Calculated properties

* orthorhombic CsErSiS4 in P212121, hydrogen interstitial: r2SCAN+rVV10, against HSE06's band edges (remark: 4f levels left out) distance of the deepest charge transition level from the closer band edge 1.52 eV, donor energy level below the bottom of the conduction band 1.52 eV, acceptor ionization energy 2.45 eV